At the r2SCAN+rVV10 level, β-SiBr$_{4}$ shows an electron effective mass of 0.68 m₀.
According to PBE, YScGaN$_{3}$ (Cm, #8) has an electron effective mass of 0.30 m₀.
According to LDA, cubic In$_{2}$Ge$_{2}$O$_{7}$ (ε$_{biax}$ = -2% in the (001) plane) has an electron effective mass of 0.23 m₀.
At the PBEsol level, ordered ScCl$_{1.5}$Br$_{1.5}$ (Pm, #6) (remark: doubtful) shows an electron effective mass of 1.28 m₀.
According to mBJ, Sr$_{2}$InNbO$_{6}$ (Fm$\bar{3}$m, #225) (remark: doubtful) has an electron effective mass of 2.65 m₀.
According to GFN1-xTB (tight binding), HfSi2N4 (Imma) (remark: doubtful) has an electron effective mass of 1.22 m₀.
According to r²SCAN, ordered W$_{0.5}$Mo$_{0.5}$S$_{2}$ (Pm, #6) (ε$_{biax}$ = +2.25% in the (001) plane) has an electron effective mass of 0.56 m₀.
At the PBE+D3 level, SiCO$_{4}$ (C222$_{1}$, #20) (-1.2% axial strain in the [001] direction) shows an electron effective mass of 0.57 m₀.
According to PBE+D3(BJ), Sn$_{2}$Pt$_{2}$S$_{7}$Se (Cm, #8) has an electron effective mass of 0.45 m₀.
At the PBEsol level, CaZrO$_{2}$S (P4/mmm, #123) shows an electron effective mass of 0.42 m₀.
According to r²SCAN, AuAsO2 (R-3m) has an electron effective mass of 0.42 m₀.
At the MS2 level, h-BN (P6$_{3}$/mmc, #194) shows an electron effective mass of 0.55 m₀.